Simulation summary

Compound, System, Functional, Remark, Result
in-diffusion of O at Si/Ti-terminated C54-TiSi2(131), "axes a < b < c, the most weakly bound atom of an adsorbed layer of 5.4 O atoms/nm² (4 per cell), with the others left on the surface, from its most stable site on the surface to that up to 2.15 Å deep", RPBE + harmonic transition-state theory on rescaled rev-vdW-DF2 geometries and vibrations, not checked against measurements; a lower route may have been missed; the saddle leads to a state with another adatom moved, rate constant at 200 °C expressed as log₁₀(k/s⁻¹) -7.8; rate constant at 300 °C expressed as log₁₀(k/s⁻¹) -4.2; rate constant at 400 °C expressed as log₁₀(k/s⁻¹) -1.6
inward diffusion of N at the ferromagnetic Co(0001) surface, "the most weakly bound atom of an adsorbed layer of 4.2 N atoms/nm² (2 per cell), with the others left on the surface, from its most stable site up to 2.15 Å deep to that 2.15 to 4.3 Å deep", BEEF-vdW + harmonic transition-state theory on rescaled rev-vdW-DF2 geometries and vibrations, not checked against measurements, rate constant at 200 °C expressed as log₁₀(k/s⁻¹) -2.0; rate constant at 300 °C expressed as log₁₀(k/s⁻¹) 0.6; rate constant at 400 °C expressed as log₁₀(k/s⁻¹) 2.5
outward diffusion of F at the Al/Ir-terminated IrAl(110) surface, "the most weakly bound atom of an adsorbed layer of 5.9 F atoms/nm² (3 per cell), with the others left on the surface, from its most stable site up to 2.15 Å deep to that on the surface", rev-vdW-DF2 + harmonic transition-state theory, "not checked against measurements; a whole plane shifted sideways, so it may depend on the slab's size; the saddle leads to a state with another adatom moved", rate constant at 200 °C expressed as log₁₀(k/s⁻¹) 12.4; rate constant at 300 °C expressed as log₁₀(k/s⁻¹) 12.5; rate constant at 400 °C expressed as log₁₀(k/s⁻¹) 12.6
inward diffusion of O at the N-terminated ε-TaN(10-11) surface, "the most weakly bound atom of an adsorbed layer of 4.8 O atoms/nm² (4 per cell), with the others left on the surface, from its most stable site up to 2.15 Å deep to that 2.15 to 4.3 Å deep", BEEF-vdW + harmonic transition-state theory on rescaled rev-vdW-DF2 geometries and vibrations, "not checked against measurements; metastable, as a structure with another adatom moved lies lower; the saddle leads to a state with a displaced host atom", rate constant at 200 °C expressed as log₁₀(k/s⁻¹) -14.3; rate constant at 300 °C expressed as log₁₀(k/s⁻¹) -9.5; rate constant at 400 °C expressed as log₁₀(k/s⁻¹) -6.1
Ta3N5 (amorphous), "reaction Ta-N + H2 → Ta-H + H-N of one molecule with one Ta-N bond, one typical site with d(Ta–N) = 2.15 Å, CN(attacked Ta) = 6 N, CN(leaving N) = 4 Ta, ∠Ta–N–Ta = 77°, 103° and 163° to this bond", transition-state theory on r2SCAN+rVV10, not checked against measurements; a learned potential made the glass; other bonds change too; the search is unsure in glasses with a metal; the attacked bond doesn't fully break; no tunnelling or back reaction, "intrinsic rate constant at 400 °C with the molecule in place at the bond (log10 of the value in s⁻¹) 12.1; log₁₀ of the pseudo-first-order rate constant per bond in s⁻¹, in equilibrium with gas at 1 bar and 400 °C -7.8; intrinsic rate constant at 900 °C with the molecule in place at the bond (log10 of the value in s⁻¹) 12.4; log₁₀ of the pseudo-first-order rate constant per bond in s⁻¹, in equilibrium with gas at 1 bar and 900 °C -1.9"
B diffusing outward at the Ni(111) surface in the ferromagnetic state, "2.1 boron atoms per square nanometer, reaching the best surface site from the best buried site no deeper than 2.15 Å", rev-vdW-DF2 + harmonic transition-state theory, not checked against measurements, rate constant at 200 °C expressed as log₁₀(k/s⁻¹) -2.3; rate constant at 300 °C expressed as log₁₀(k/s⁻¹) 0.4; rate constant at 400 °C expressed as log₁₀(k/s⁻¹) 2.3
S migration at Nb(110) (toward the bulk), "S areal density 1.6 nm⁻², from the energetically preferred site in the top 2.15 Å to that 2.15–4.3 Å below the surface", r2SCAN+rVV10 + harmonic transition-state theory on rescaled rev-vdW-DF2 geometries and vibrations, not checked against measurements; a host atom moved far off its site, rate constant at 200 °C expressed as log₁₀(k/s⁻¹) -8.6; rate constant at 300 °C expressed as log₁₀(k/s⁻¹) -4.8; rate constant at 400 °C expressed as log₁₀(k/s⁻¹) -2.2
amorphous Hf2Si2O5N2, "reaction Si-N + HCl → Si-Cl + H-N of one molecule with one Si-N bond, at one 1.7 Å bond picked for a low transition state, with the attacked Si bonded to 3 O and 1 N, and the leaving N to 2 Si and 2 Hf at angles of 88°, 121° and 142° to the bond", transition-state theory on r2SCAN+rVV10, "not checked against measurements; a learned potential made the glass; the search is unsure in glasses with a metal; the highest of 2 saddles; includes the molecule's move from another atom, where it may react more easily; the attacked bond doesn't fully break; no tunnelling or back reaction", intrinsic rate constant at 400 °C with the molecule in place at the bond (log10 of the value in s⁻¹) 8.8; intrinsic rate constant at 900 °C with the molecule in place at the bond (log10 of the value in s⁻¹) 10.5
GeO2 (amorphous), "reaction Ge-O + HCl → Ge-Cl + H-O of one molecule with one Ge-O bond, one typical bond, r = 1.75 Å, θ(Ge–O–Ge) = 126°, nearest neighbors of attacked Ge: 4 O, of leaving O: 2 Ge", transition-state theory on r2SCAN+rVV10, not checked against measurements; a learned potential made the glass; may be several orders of magnitude too high; the highest of 2 saddles; no tunnelling or back reaction, "intrinsic rate constant at 25 °C with the molecule in place at the bond (log10 of the value in s⁻¹) -4.9; log₁₀ of the pseudo-first-order rate constant per bond in s⁻¹, in equilibrium with gas at 1 bar and 25 °C -6.3"
F migration at Mo(100) (toward the bulk), "F areal density 1.3 nm⁻², from the energetically preferred site in the top 2.15 Å to that 2.15–4.3 Å below the surface", BEEF-vdW + harmonic transition-state theory on rescaled rev-vdW-DF2 geometries and vibrations, not checked against measurements, rate constant at 200 °C expressed as log₁₀(k/s⁻¹) 4.1; rate constant at 300 °C expressed as log₁₀(k/s⁻¹) 5.5; rate constant at 400 °C expressed as log₁₀(k/s⁻¹) 6.5
inward migration of S at the IrSi(011) surface with Si termination, "lattice parameters b < a < c, 1.3 S atoms per nm², most stable surface site → most stable site 0–2.15 Å deep", r2SCAN+rVV10 + harmonic transition-state theory on rescaled rev-vdW-DF2 geometries and vibrations, "not checked against measurements; a whole plane shifted sideways, so it may depend on the slab's size; a lower route may have been missed; the saddle leads to a state with a displaced host atom", rate constant at 200 °C expressed as log₁₀(k/s⁻¹) -37.5; rate constant at 300 °C expressed as log₁₀(k/s⁻¹) -28.7; rate constant at 400 °C expressed as log₁₀(k/s⁻¹) -22.6
Cl diffusion toward the bulk at the Ni-terminated (100) face of δ-phase Ni2Si, "axes b < a < c, 1.9 Cl atoms/nm², from its most stable site on the surface to that 2.15 to 4.3 Å deep", BEEF-vdW + harmonic transition-state theory on rescaled rev-vdW-DF2 geometries and vibrations, "not checked against measurements; a whole plane shifted sideways, so it may depend on the slab's size; the saddle leads to a state with a displaced host atom", rate constant at 200 °C expressed as log₁₀(k/s⁻¹) -67.9; rate constant at 300 °C expressed as log₁₀(k/s⁻¹) -53.9; rate constant at 400 °C expressed as log₁₀(k/s⁻¹) -44.1
outdiffusion of hydrogen at the ScSi(010) surface with Sc termination, "axes c < a < b, the most weakly bound atom of an adsorbed layer of 10.3 H atoms/nm² (6 per cell), with the others left on the surface, from its most stable site 2.15 to 4.3 Å deep to that up to 2.15 Å deep, no tunneling", BEEF-vdW + harmonic transition-state theory on rescaled rev-vdW-DF2 geometries and vibrations, not checked against measurements, rate constant at 200 °C expressed as log₁₀(k/s⁻¹) 3.7; rate constant at 300 °C expressed as log₁₀(k/s⁻¹) 5.3; rate constant at 400 °C expressed as log₁₀(k/s⁻¹) 6.5
amorphous Al3O3N, "reaction Al-O + H2 → Al-H + H-O of one molecule with one Al-O bond, at one 1.76 Å bond picked as typical, with the attacked Al bonded to 2 O and 2 N, and the leaving O to 3 Al at angles of 93° and 137° to the bond", transition-state theory on r2SCAN+rVV10, not checked against measurements; a learned potential made the glass; other bonds change too; the search is unsure in glasses with a metal; the attacked bond doesn't fully break; no tunnelling or back reaction, "intrinsic rate constant at 400 °C with the molecule in place at the bond (log10 of the value in s⁻¹) 0.2; log₁₀ of the pseudo-first-order rate constant per bond in s⁻¹, in equilibrium with gas at 1 bar and 400 °C -11.5; intrinsic rate constant at 900 °C with the molecule in place at the bond (log10 of the value in s⁻¹) 5.6; log₁₀ of the pseudo-first-order rate constant per bond in s⁻¹, in equilibrium with gas at 1 bar and 900 °C -3.9"
Si migration at Rh(110) (toward the bulk), "1.6 Si per nm², inward diffusion, most stable site on the surface to most stable site at 2.15–4.3 Å depth", rev-vdW-DF2 + harmonic transition-state theory, "not checked against measurements; a whole plane shifted sideways, so it may depend on the slab's size; the saddle leads to a state with a displaced host atom", rate constant at 200 °C expressed as log₁₀(k/s⁻¹) -31.7; rate constant at 300 °C expressed as log₁₀(k/s⁻¹) -24.0; rate constant at 400 °C expressed as log₁₀(k/s⁻¹) -18.6
"SiOCN (amorphous, 11 at% H, model formula Si40O40N18C10H14)", "reaction Si-C + H2S → Si-SH + H-C of one molecule with one Si-C bond, one 2.03 Å Si–C bond chosen for a low transition state, attacked Si bonded to 1 O, 1 N and 2 C, leaving C bonded to 4 Si at 99°, 115° and 116° to the bond", transition-state theory on r2SCAN+rVV10, not checked against measurements; the glass is a bond-switching model; may be several orders of magnitude too high; the highest of 2 saddles; no tunnelling or back reaction, "intrinsic rate constant at 25 °C with the molecule in place at the bond (log10 of the value in s⁻¹) -20.1; log₁₀ of the pseudo-first-order rate constant per bond in s⁻¹, in equilibrium with gas at 1 bar and 25 °C -20.1"